{"formula": "(0001)-oriented wurtzite-phase ZnO, surface-hydroxylated to 5.6 bridging OH groups/nm²", "case": "surface O atom (bonded to Zn, and to Si of the adsorbate; accepting an H bond from O; 0.7 Å above the adsorbate-free surface's top heavy atom) beside reacted Si2Cl6 (split into Cl5Si2 (on O) and Cl (on Zn)), adsorption density 0.92 nm⁻²", "xc": "r2SCAN ΔSCF on r2SCAN+rVV10 geometries", "remark": "its lab check passed, but had no case like this; the slab has an unscreened polarization field; other products may be lower", "core-hole screening contribution to the O 1s BE shift relative to the substrate signal [eV]": 0.74}